| crystal | symmetry | experiment | theory | remark | result |
|---|---|---|---|---|---|
| cubic diamond (C) | - | zone-centre TO phonon = 1331 cm⁻¹ (diamond, degenerate with LO, Raman), zone-centre LO phonon = 1331 cm⁻¹ (diamond, degenerate with TO, Raman) | DFT (LDA) | - | zone-centre transverse optical phonon frequency 1323 cm^-1; long-wavelength LO phonon frequency ω$_{LO}$ 1323 cm^-1 |
| perovskite MgKF$_{3}$ | No. 221 | - | r2SCAN+rVV10 | the highest polar mode's | zone-centre transverse optical phonon frequency 491 cm^-1 |
| NaCl-type KBr | - | zone-centre TO phonon = 113 cm⁻¹ (rock-salt, single crystal, from assignment of second-order Raman spectra) | DFT-PBEsol | - | zone-centre transverse optical phonon frequency 112 cm^-1 |
| BN | No. 216 | zone-centre TO phonon = 1065 cm⁻¹ (zincblende, 298 K, Raman microprobe) | BLYP | - | zone-centre transverse optical phonon frequency 1000 cm^-1 |